Computed values

At the r²SCAN level, AuAlS2 in P2/c shows a formation energy of -0.83 eV/atom.

According to r²SCAN, HfRhNiZn in I-4m2 has a formation energy of -0.62 eV/atom.

At the PBEsol level, cubic MgSrBa in No. 216 shows a formation energy of 0.15 eV/atom.

At the HSE06 level, tetragonal CuHfGe in No. 129 (remark: doubtful: it includes the strain energy of another functional's geometry) shows a formation energy of -0.57 eV/atom.

According to PBEsol, tetragonal NaK₃S₂ in No. 115 has a formation energy of -1.04 eV/atom.

According to r²SCAN, CrZrAs2 in P-3m1 has a formation energy of -0.86 eV/atom.

At the r²SCAN level, orthorhombic Zn₂Ni₃La in No. 65 shows a formation energy of -0.33 eV/atom.

According to RPA@r2SCAN, orthorhombic RhV in No. 65 (remark: doubtful: it includes the strain energy of another functional's geometry) has a formation energy of -0.44 eV/atom.

At the BEEF-vdW level, MnRh2 in C2/m (remark: not the ground state; doubtful: it includes the strain energy of another functional's geometry) shows a formation energy of -0.12 eV/atom.

At the TM level, rhombohedral TiBi₂ZnO₆ in No. 146 shows a formation energy of -1.93 eV/atom.

At the PBEsol level, orthorhombic SnGe₃ in No. 44 shows a formation energy of 0.07 eV/atom.

At the rev-vdW-DF2 level, orthorhombic Ir₂TiSc in No. 65 shows a formation energy of -0.91 eV/atom.

According to PBEsol, cubic GaIrRuHf in No. 216 has a formation energy of -0.77 eV/atom.

According to AM05, orthorhombic InAgSr in No. 44 (remark: doubtful: it includes the strain energy of another functional's geometry) has a formation energy of -0.37 eV/atom.

At the AM05 level, trigonal BaRbSbCl₆ in No. 149 shows a formation energy of -1.65 eV/atom.

At the HSE06 level, KSeO2H in P21/m shows a formation energy of -0.89 eV/atom.